compound & symmetry & functional & calculated band gap [eV] \\
\hline
Ti2CuPd5 & I4/mmm & HSE06 hybrid DFT & 0.00 \\